Relaxed structures from a DFT study of the reaction Al(CH3)3* → Al(CH3)2* + CH3* on Al-terminated RuAl(100) precovered with 14.9 F per nm²

They can include metastable forms and reference structures, such as a clean host or a free molecule. Learned potentials proposed many of the starting structures, and made any amorphous part.

A slab (Al48F16Ru36), relaxed in rev-vdW-DF2 with the first 48 atoms held:
100
Lattice="10.7907 0 0 -4.1503 9.9606 0 0 0 27.5" pbc="T T F"
Al 0 0 6
Al 4.15 0.83 6
Al 8.3 1.66 6
Al 1.66 2.49 6
Al 5.81 3.32 6
Al -0.83 4.15 6
Al 3.32 4.98 6
Al 7.471 5.81 6
Al 0.83 6.64 6
Al 4.98 7.471 6
Al -1.66 8.3 6
Al 2.49 9.131 6
Ru 2.075 0.415 7.496
Ru 6.225 1.245 7.496
Ru -0.415 2.075 7.496
Ru 3.735 2.905 7.496
Ru 7.886 3.735 7.496
Ru 1.245 4.565 7.496
Ru 5.395 5.395 7.496
Ru -1.245 6.225 7.496
Ru 2.905 7.056 7.496
Ru 7.055 7.886 7.496
Ru 0.415 8.716 7.496
Ru 4.565 9.546 7.496
Al 0 0 8.993
Al 4.15 0.83 8.993
Al 8.3 1.66 8.993
Al 1.66 2.49 8.993
Al 5.81 3.32 8.993
Al -0.83 4.15 8.993
Al 3.32 4.98 8.993
Al 7.471 5.81 8.993
Al 0.83 6.64 8.993
Al 4.98 7.471 8.993
Al -1.66 8.3 8.993
Al 2.49 9.131 8.993
Ru 2.075 0.415 10.489
Ru 6.225 1.245 10.489
Ru -0.415 2.075 10.489
Ru 3.735 2.905 10.489
Ru 7.886 3.735 10.489
Ru 1.245 4.565 10.489
Ru 5.395 5.395 10.489
Ru -1.245 6.225 10.489
Ru 2.905 7.056 10.489
Ru 7.055 7.886 10.489
Ru 0.415 8.716 10.489
Ru 4.565 9.546 10.489
Al 0.802 6.625 11.914
Al 0.027 0.017 11.996
Al 4.211 0.787 11.997
Al 8.339 1.655 11.952
Al 1.626 2.517 11.971
Al 5.818 3.311 11.967
Al -0.905 4.177 11.979
Al 3.266 4.994 11.977
Al 7.438 5.767 12.044
Al 4.994 7.444 12.014
Al -1.625 8.334 11.955
Al 2.529 9.143 11.953
Ru 2.111 0.44 13.434
Ru 3.72 2.884 13.378
Ru 2.804 7.094 13.446
Ru 6.334 1.214 13.47
Ru -0.422 2.147 13.492
Ru 7.849 3.632 13.513
Ru 1.098 4.621 13.469
Ru 5.288 5.341 13.518
Ru -1.264 6.336 13.488
Ru 7.152 7.883 13.48
Ru 0.52 8.601 13.491
Ru 4.639 9.551 13.45
Al 4.234 0.847 14.911
Al 1.693 2.559 14.951
Al 5.725 3.216 14.998
Al 3.185 4.954 14.952
Al 5.048 7.431 14.951
Al 0.276 0.157 15.216
Al -1.511 8.553 15.249
Al 2.731 9.124 15.241
Al 8.523 1.538 15.287
Al -1.109 4.247 15.257
Al 7.061 5.553 15.309
Al 0.856 6.651 15.598
F 2.697 3.567 16.13
F 4.915 2.038 16.163
F 4.033 8.184 16.233
F 9.68 0.413 16.306
F 7.228 0.661 16.302
F 1.114 1.534 16.295
F 0.184 5.01 16.31
F 8.524 5.369 16.281
F 2.455 6.006 16.292
F 6.175 6.796 16.306
F -0.699 7.343 16.344
F 1.543 8.289 16.326
F -2.99 8.877 16.282
F -0.629 9.875 16.275
F 9.106 2.889 16.398
F 6.287 4.191 16.401
